bare Ru(0001) versus hydroxylated monoclinic ZrO2(-111), with 4.5 bridging OH per nm², initial uptake of tricarbonyl(trimethylenemethane)ruthenium after the inhibitor 3-hexyne (100 Pa; a layer with a one-molecule gap in each cell wherever it stays), precursor at 10 Pa; transition-state theory on r2SCAN+rVV10 (no better than guessing on published processes) (remark: this method missed its lab check on sticking probabilities; first steps on ideal surfaces, not a film's selectivity; the limits are for a further step that takes 1 s or no time; this approach missed its lab check on selectivity; uptake on Ru(0001) is rough; uptake on ZrO2 is rough); lower bound on the orders of magnitude by which uptake is faster on Ru(0001) than on ZrO2 at 150 °C -6.7; lower bound on the orders of magnitude by which uptake is faster on Ru(0001) than on ZrO2 at 250 °C -5.4; lower bound on the orders of magnitude by which uptake is faster on Ru(0001) than on ZrO2 at 350 °C -4.5; maximum log10 ratio of uptake rates, Ru(0001) over ZrO2, at 150 °C (upper bound) -1.3; maximum log10 ratio of uptake rates, Ru(0001) over ZrO2, at 250 °C (upper bound) 1.3; maximum log10 ratio of uptake rates, Ru(0001) over ZrO2, at 350 °C (upper bound) 1.2